Crystal; System; Theory; Remark; Result
pristine (100) surface of TiN; full inhibitor layer of (dimethylamino)dimethyl(octyl)silane (bound by SiMe2(nOct)(NMe2) → SiC12H28N* + ½ H2), 1.78 nm² cell, 1.1 molecules per nm²; RPBE//r2SCAN+rVV10; "r2SCAN+rVV10 missed its lab check on layers' densities and losses; this layer may not form"; mean ΔE_rxn per molecule 1.94 eV
clean copper (111) surface; "tricarbonyl(1,3-cyclohexadiene)ruthenium adsorbed on a full inhibitor layer of acetylacetone (enol) (bound by Hacac → C5H7O2* + ½ H2; 2.7 per nm²), 1.48 nm² cell, gas at 10 Pa"; transition-state theory on optB88-vdW//r2SCAN+rVV10; "not checked against measurements; the inhibitors move aside, over an unknown barrier; with estimated vibrations"; log10 of the equilibrium fractional coverage of the molecular (non-dissociated) precursor state at 250 °C, ignoring its reactions -10.3
clean tungsten (110) surface; "reaction Al(iBu)3 → C12H26Al* + H* (by C-H scission; Al(iBu)3 = triisobutylaluminium) at a full inhibitor layer of butanethiol (bound by BuSH → C4H9S* + ½ H2; 6.1 per nm²), less one molecule per cell,, 1.48 nm² cell"; optB88-vdW//r2SCAN+rVV10; "not checked against measurements; an unconfirmed saddle; the reference layer relaxed to a lower form"; "ΔE‡ relative to the separated reactants 0.26 eV; E_a from the adsorbed state 1.27 eV; ΔE_TS, inhibited minus uninhibited surface, each at its best site 2.35 eV"
a-HfO2 (6.7 OH/nm²); Ge2H6 adsorbed, 1.19 nm² cell; transition-state theory on HSE06-D3(BJ)//r2SCAN+rVV10; "not checked against measurements; one patch of a glass that a learned potential made"; "Arrhenius activation energy of molecular desorption at 250 °C 0.71 eV; common logarithm of k_des in s⁻¹ for the molecularly adsorbed species leaving intact at 150 °C 6.9; common logarithm of k_des in s⁻¹ for the molecularly adsorbed species leaving intact at 250 °C 8.6; common logarithm of k_des in s⁻¹ for the molecularly adsorbed species leaving intact at 350 °C 9.6; common logarithm of k_des in s⁻¹ for the molecularly adsorbed species leaving intact at 450 °C 10.4"
NH2-functionalized α-cristobalite SiO2(101) (4.9 groups nm⁻²); reaction Ru(tmm)(CO)3 → Ru(tmm)(CO)2* + CO (Ru(tmm)(CO)3 = tricarbonyl(trimethylenemethane)ruthenium), 1.63 nm² cell; rev-vdW-DF2//r2SCAN+rVV10; "not checked against measurements; the slab has a lower form; the surface is metastable, as it has a lower form"; "reaction energy from the separated reactants to the adsorbed products 0.46 eV; overall energy change of reaction from isolated reactants to isolated products 0.53 eV; ΔE_des (gaseous product) 0.07 eV"
clean ruthenium (0001) surface; "reaction [C6H17N2Si]* + HfCpCl3 → Cl* + [C6H17N2Si]Hf(C5H5)Cl2* (HfCpCl3 = trichloro(cyclopentadienyl)hafnium) at a full inhibitor layer of bis(dimethylamino)dimethylsilane (bound by SiMe2(NMe2)2 → SiC6H17N2* + ½ H2; 1.9 per nm²), 1.57 nm² cell, gas at 10 Pa"; transition-state theory on optB88-vdW//r2SCAN+rVV10; "not checked against measurements; from a constrained structure, not a true saddle; with estimated vibrations"; log10 of the rate constant from the adsorbed state in s⁻¹ at 250 °C -0.5